TaSi2 (P6222), interstitial H next to a vacancy of Ta
functional: RPBE + defect scattering theory
remark: not checked against measurements
average residual resistivity per at.% over crystal directions, dilute limit: 64.0 μΩ cm per at.%